DFT results

When an adsorbed Si atom on Lu/Si-terminated LuSi(001) (CrB type) (ideal cut) is calculated with DFT (r2SCAN) (remark: not checked against measurements; this ideal face wouldn't be stable in equilibrium), the Vineyard attempt frequency (across [100]) is 12 THz and the magnitude of the saddle's imaginary frequency (across [100]) is 3.4 THz.